DFT results

* Fe2MoO6 [Cc]: r²SCAN+U modulus of rigidity 37 GPa, Young's modulus 101 GPa
* In2AgY2 [P2_1/m]: DFT-r2SCAN E_form -0.5 eV/atom
* KAgF4 [I4/mcm]: DFT-r2SCAN theoretical density 3.76 g/cm^3, energy relative to competing phases -75 meV atom⁻¹, E_coh per atom 3.12 eV/atom [experimental value: density 3.81 g/cm³ (KBrF4 type, powder, X-ray density)]
* Mn4ZnO5 [P6_3mc]: r²SCAN+U mean atomic volume 13 Å³ per atom
* RuCsClO6 [P-1]: DFT-r2SCAN maximum local moment m_max 0.58 μ_B, magnetization 0.00 T, energy gain of the FM state over the most stable alternative spin configuration -8 meV per magnetic atom
* cubic LaAlO3 [Pm-3m], (110) surface: DFT-r2SCAN specific surface energy 1.6 J/m2
* SnBiCl5 [C2]: r²SCAN+rVV10 theoretical electronic band gap 2.5 eV
* Fe5Nb2Zr [R3m]: DFT-r2SCAN maximum local moment m_max 2.55 μ_B, magnetization 1.01 T, absolute spin polarisation at the Fermi level 28 %, energy gain of the FM state over the most stable alternative spin configuration 33 meV per magnetic atom
* Fe7Nb2Ti3 [P-3m1], double counting: fixed, bands: r2scan, kelvin: 600: r²SCAN+DMFT at 600 K with a fixed double counting share of the density of states projected onto magnetic ions at the poorer gap edge in dynamical mean-field theory (0 if there is no gap or a wide band sets it) 0.00 %
* RbAlSe2O8 [P-3]: DFT-r2SCAN theoretical density 3.70 g/cm^3, energy relative to competing phases -47 meV atom⁻¹, E_coh per atom 4.18 eV/atom
* Nb3CrFe3Co3Ge2 [P3m1]: DFT-r2SCAN total magnetic moment per atom 0.4 μB/atom
* Co8AsP7O28 [P1]: r²SCAN+U mean atomic volume 11 Å³ per atom